Simulation summary

crystal; system; functional; remark; thermochemical threshold energy at 0 K [eV]
gas-phase dissociative ionization e⁻ + EtCHO → C2H5⁺ + HCO + 2 e⁻; parent molecule: propanal; CCSD(T)//ωB97X-D3(BJ); -; 11.62
gas-phase dissociative ionization e⁻ + AlMe3(SMe2) → AlMe3 + Me2S⁺ + 2 e⁻; -; r2SCAN-D4//ωB97X-D3(BJ); not checked against measurements; 9.14
process e⁻ + C2H5Br → CH2Br⁻ + CH3 (DEA, gas phase); parent molecule: bromoethane; CCSD(T)//ωB97X-D3(BJ); not checked against measurements; 2.90
gas-phase dissociative ionization e⁻ + Si(nPr)F3 → SiF3 + nPr⁺ (rearranged) + 2 e⁻; -; CCSD(T)//ωB97X-D3(BJ); not checked against measurements; 11.51
gas-phase dissociative electron attachment e⁻ + Fe(CO)3(OH2) → Fe(CO)2(OH2)⁻ (as loosely held pieces) + CO; -; PBE0-D3(BJ)//ωB97X-D3(BJ); "not checked against measurements; a ground state's spin is unsure"; 0.83
the gas-phase dissociative electron attachment e⁻ + Al(O2CH) → Al + O2CH⁻; -; ωB97M-V//ωB97X-D3(BJ); not checked against measurements; 2.02
the gas-phase dissociative electron attachment e⁻ + TiCl4(OMe2) → TiCl3(OMe2)⁻ + Cl; -; r2SCAN-D4//ωB97X-D3(BJ); not checked against measurements; 2.28
the gas-phase dissociative ionization e⁻ + SF → S⁺ + F + 2 e⁻; -; CCSD(T)//ωB97X-D3(BJ); not checked against measurements; 13.79
the gas-phase ion-pair formation e⁻ + Mg(NMe2)(OH) → Mg(OH)⁺ + NMe2⁻ + e⁻; -; CCSD(T)//ωB97X-D3(BJ); not checked against measurements; 9.81
the gas-phase ion-pair formation e⁻ + SnH3(iPr) → SnH3⁻ + iPr⁺ + e⁻; -; PBE0-D3(BJ)//ωB97X-D3(BJ); not checked against measurements; 7.99
gas-phase ion-pair formation e⁻ + InMe2(acac) → InMe2⁺ + acac⁻ + e⁻; acac: acetylacetonato; r2SCAN-D4//ωB97X-D3(BJ); not checked against measurements; 7.20
the gas-phase dissociative ionization e⁻ + SiFClBr → SiFCl⁺ + Br + 2 e⁻; -; r2SCAN-D4//ωB97X-D3(BJ); not checked against measurements; 12.22
gas-phase dissociative ionization e⁻ + SiMe(NHMe) → SiMe + NHMe⁺ (rearranged) + 2 e⁻; -; ωB97M-V//ωB97X-D3(BJ); not checked against measurements; 10.29
gas-phase dissociative electron attachment e⁻ + HMe-amd → CH3NC(CH3)NH⁻ + CH3; parent molecule: N,N'-dimethylacetamidine; r2SCAN-D4//ωB97X-D3(BJ); not checked against measurements; 1.23
gas-phase dissociative electron attachment e⁻ + ZnH(hmds) → Zn(hmds)⁻ + H; hmds: bis(trimethylsilyl)amido; PBE0-D3(BJ)//ωB97X-D3(BJ); not checked against measurements; 1.64
the gas-phase ion-pair formation e⁻ + TaCl3Br2 → TaCl3Br⁺ + Br⁻ + e⁻; -; r2SCAN-D4//ωB97X-D3(BJ); not checked against measurements; 6.71
electron-induced dipolar dissociation of gaseous CoH2F into H⁻ and CoHF⁺; -; PBE0-D3(BJ)//ωB97X-D3(BJ); "not checked against measurements; a ground state's spin is unsure; a species has a lower, rearranged form"; 10.29
gas-phase dissociative electron attachment e⁻ + Ta(NEt2)3 → Ta(NEt2)2⁻ + NEt2; -; ωB97M-V//ωB97X-D3(BJ); "not checked against measurements; a ground state's spin is unsure"; 3.53
electron-impact dissociative attachment of RuHF2 gas forming RuHF and F⁻; -; CCSD(T)//ωB97X-D3(BJ); "not checked against measurements; a ground state's spin is unsure"; 1.44
gas-phase ion-pair formation e⁻ + TiCl(OMe)2 → Ti(OMe)2⁺ + Cl⁻ + e⁻; -; B2GP-PLYP-D3(BJ)//ωB97X-D3(BJ); not checked against measurements; 7.73
the gas-phase dissociative ionization e⁻ + IrF2(NH2) → IrF2 + NH2⁺ + 2 e⁻; -; CCSD(T)//ωB97X-D3(BJ); not checked against measurements; 13.83
gas-phase dissociative ionization e⁻ + InH3(NHMe2) → InH2(NHMe2)⁺ + H + 2 e⁻; -; CCSD(T)//ωB97X-D3(BJ); not checked against measurements; 8.64
the gas-phase dissociative electron attachment e⁻ + AlMe2(PH3) → AlMe(PH3) + CH3⁻; -; PBE0-D3(BJ)//ωB97X-D3(BJ); not checked against measurements; 2.38
the gas-phase dissociative electron attachment e⁻ + GeHEt3 → GeHEt2 + C2H5⁻; -; ωB97M-V//ωB97X-D3(BJ); not checked against measurements; 3.47